rev-vdW-DF2 gives an ordered monolayer of the thiol C11H25NS (R-SH → RS* + ½ H2, R = 11-aminoundecyl) on unmodified iridium (111) (1-molecule cell, 5.24 molecules/nm²) (remark: not checked against measurements; a thicker slab probably binds a little more strongly) a reaction energy per molecule relative to the uncoated surface and gas-phase molecules (negative = favorable) of -2.53 eV and an area-normalised energy of reaction between the uncoated substrate and the vapour (negative when exothermic) of -13.3 eV/nm².
r2SCAN+rVV10 on rev-vdW-DF2 geometries predicts that an ordered monolayer of the thiol C11H25NS (R-SH → RS* + ½ H2, R = 11-aminoundecyl) on clean NiAl(110) surface (1-molecule cell, 4.33 molecules/nm²) (remark: not checked against measurements) has a reaction energy per molecule relative to the uncoated surface and gas-phase molecules (negative = favorable) of -2.20 eV and a bare-substrate work function of 4.90 eV.
r2SCAN+rVV10 on rev-vdW-DF2 geometries predicts that an ordered monolayer of the thiol C7H8S (R-SH → RS* + H*, R = benzyl, H* on a surface anion) on bare (001) surface of the monoclinic polymorph of WO$_{3}$ (2-molecule cell, 3.69 molecules/nm²) (remark: not checked against measurements; protons moved, so the layer isn't quite the equation's product) has a reaction energy per molecule relative to the uncoated surface and gas-phase molecules (negative = favorable) of -1.43 eV.
BEEF-vdW on rev-vdW-DF2 geometries predicts that an ordered monolayer of the thiol C8H18S (R-SH → RS* + H*, R = octyl, H* on a surface anion) on bare RuO2(110) (5.1 molecules per nm², 2 per cell) (remark: not checked against measurements; r2SCAN+rVV10's magnetism here may be an artefact; a packing that reacted further is lower, so the layer may not last; without spin, though the layer may be magnetic) has a reaction energy per molecule relative to the uncoated surface and gas-phase molecules (negative = favorable) of -1.89 eV.
BEEF-vdW on rev-vdW-DF2 geometries gives an ordered monolayer of the sulfonic acid C18H38O3S (R-SO3H → RSO3* + ½ H2, R = octadecyl) on unmodified gold (111) (2-molecule cell, 3.92 molecules/nm²) (remark: not checked against measurements; without the herringbone reconstruction) a reaction energy per molecule relative to the uncoated surface and gas-phase molecules (negative = favorable) of -0.83 eV and a bare-substrate work function of 5.39 eV.
BEEF-vdW on rev-vdW-DF2 geometries gives an ordered monolayer of the alcohol C4H10O (R-OH → RO* + ½ H2, R = butyl) on unmodified aluminum (111) (2-molecule cell, 4.15 molecules/nm²) (remark: not checked against measurements; a thicker slab binds a little more weakly) a reaction energy per molecule relative to the uncoated surface and gas-phase molecules (negative = favorable) of -1.18 eV.
r2SCAN+rVV10 on rev-vdW-DF2 geometries predicts that an ordered monolayer of the silanetriol C12H28O3Si (O-H* + R-Si(OH)3 → O-Si(OH)2R* + H2O, R = dodecyl) on hydroxylated wurtzite ZnO(0001), with 5.6 bridging OH per nm² (2-molecule cell, 3.7 molecules/nm²) (remark: not checked against measurements; the polar slab has an unscreened field; the silanes aren't cross-linked; protons moved, so the layer isn't quite the equation's product; includes a rearrangement of the surface) has a reaction energy per molecule relative to the uncoated surface and gas-phase molecules (negative = favorable) of -2.53 eV.
BEEF-vdW on rev-vdW-DF2 geometries predicts that an ordered monolayer of the carboxylic acid C7HF5O2 (R-COOH → RCOO* + ½ H2, R = pentafluorophenyl) on clean RuAl(110) surface (1-molecule cell, 2.66 molecules/nm²) (remark: not checked against measurements; r2SCAN+rVV10's magnetism here may be an artefact) has a reaction energy per molecule relative to the uncoated surface and gas-phase molecules (negative = favorable) of -1.35 eV and a bare-substrate work function of 4.91 eV.